| Crystal | Space group | Case | Functional | Remark | Result |
|---|---|---|---|---|---|
| a stack of Al2O3 on cation-terminated In0.5Ga0.5As(001) | - | interface 1, the upper cation-terminated (001) face of In0.5Ga0.5As against Al2O3 | HISS | one small model of the interface; the alloy is an ordered stand-in; the same calculation in HSE06 missed its lab check | valence band offset (VBM of In0.5Ga0.5As less that of amorphous Al2O3) 2.87 eV; conduction band offset (CBM of amorphous Al2O3 less that of In0.5Ga0.5As) 2.80 eV |
| isolated neutral Zr–Pb atom pair | - | lowest-energy electronic solution found, vs. two non-interacting atoms | scalar-relativistic MP2 | not checked against measurements; lacks spin-orbit coupling, which matters here; less sure, as one determinant describes the pair poorly | interaction energy (1.8 Å apart) 10.79 eV; interaction energy (2.6 Å apart) -1.389 eV |
| gaseous Ga(OiPr)2 | - | name: diisopropoxogallium | ωB97X-D3(BJ) | - | zero-point energy 5.356 eV |
| ZrO₂ (polar orthorhombic, Pca2_1) with Ge on 6.25% of cation sites, dopants filling adjacent cation planes in turn, the planes perpendicular to the orthorhombic c axis of the polar phase | - | at zero stress, Zr₃₀Ge₂O₆₄ supercell without domain walls, tensor axes: 1 long axis, 3 along P (P = 0 in fluorite) | r²SCAN | not checked against measurements | piezoelectric constant e33 -1.60 C/m²; piezoelectric constant e31 -2.13 C/m²; piezoelectric constant e32 -2.60 C/m²; piezoelectric constant e15 -0.61 C/m²; piezoelectric constant e24 0.88 C/m² |
| double tellurium vacancy on adjacent sites of one atomic plane in suspended monolayer 2H-MoTe₂ | - | - | HSE06 | the defect holds the carrier little better than the perfect sheet does; a charge is only barely stable; such values missed their lab check | transition level above valence band (-1/-2) 1.48 eV; transition level below conduction band (-1/-2) 0.09 eV; transition level relative to the vacuum level (-1/-2) -3.74 eV |
| a free-standing (111) film of 5 cation layers cut from monoclinic (P21/c) ZrO2 | - | with 4 HF taken up on each face per 49 Å² cell | one-shot HSE06 on r2SCAN+rVV10 orbitals and geometries | not checked against measurements; sensitive to the arrangement of H; the k-mesh can miss a band edge | electron affinity (from the bulk band edge, mean of both faces) 3.27 eV |
| an isolated pair of neutral H and Ga atoms | - | lowest electronic state found, relative to the separate atoms | scalar-relativistic LDA | not checked against measurements | interaction energy (0.6 Å apart) 39.48 eV; interaction energy (0.7 Å apart) 23.29 eV; interaction energy (0.8 Å apart) 13.36 eV; interaction energy (0.9 Å apart) 7.068 eV; interaction energy (1 Å apart) 3.039 eV; interaction energy (1.1 Å apart) 0.467 eV |
| gas-phase dissociative electron attachment e⁻ + SrMe → Sr + CH3⁻ | - | - | ωB97M-V//ωB97X-D3(BJ) | not checked against measurements | thermochemical threshold energy at 0 K 1.28 eV |
| amorphous In-Ga-Zn oxide (In:Ga:Zn = 5:1:6) | - | O atom (neighbours Ga at 1.85 Å (which has 4 O), Zn at 2.03 Å (4 O), In at 2.12 Å (5 O); 3.22 Å from the defect) at an O vacancy (charge 0; the missing O was bonded to 3 In; nearest metals In at 1.3 Å, In at 2.2 Å, In at 3.0 Å, Zn at 3.3 Å and In at 3.3 Å), 1 eV broadening, energy scale calibrated to ZnO's measured peak | LAK with a full core hole on r2SCAN geometries | not checked against measurements; a learned potential made the glass; includes a lasting rearrangement of the glass | peak cross-section of the O K-edge absorption (1st of 4 peaks) 1.04 Mb; peak cross-section of the O K-edge absorption (2nd of 4 peaks) 0.77 Mb; peak cross-section of the O K-edge absorption (3rd of 4 peaks) 0.62 Mb; peak cross-section of the O K-edge absorption (4th of 4 peaks) 0.36 Mb |
| amorphous Al2O3 with 7.2 OH per nm² | - | reaction O-H* + BuCN → O-(BuCN·H)* (BuCN = pentanenitrile), 1.11 nm² cell, gas at 10 Pa | transition-state theory on optB88-vdW//r2SCAN+rVV10 | r2SCAN+rVV10 missed its lab check on sticking probabilities; a higher saddle may lie on the way; one patch of a glass that a learned potential made; the product can fall back, so it assumes a further step that takes 1 s; the slab has a lower form | log10 of the net rate per site in s⁻¹, ignoring competing reactions (150 °C) -7.4; log10 of the net rate per site in s⁻¹, ignoring competing reactions (250 °C) -8.2; log10 of the net rate per site in s⁻¹, ignoring competing reactions (350 °C) -9.2; log10 of the net rate per site in s⁻¹, ignoring competing reactions (450 °C) -9.9 |
| AlH₃Cl(ads) → AlH₃(ads) + Cl(ads) on RhAl(110) with mixed Al/Rh termination | - | - | r2SCAN+rVV10//rev-vdW-DF2 | the same calculation in rev-vdW-DF2 missed its lab check | activation barrier from the adsorbed reactant 0.53 eV |
| InGaZnO₄ | P2/m | nitrogen interstitial (Nᵢ), Ga and Zn ordered in rows, charge +1, spin 1, about Cs symmetry, nucleus: Ga with 5 O at 1.87 to 2.11 Å, 2.59 Å from the atom with the most spin | HSE06 | this charge is never the stable one; the isotropic part lacks core polarization | principal ⁶⁹Ga hyperfine value (smallest in size) 14.3 MHz; principal ⁶⁹Ga hyperfine value (middle in size) 14.9 MHz; principal ⁶⁹Ga hyperfine value (largest in size) 21.0 MHz |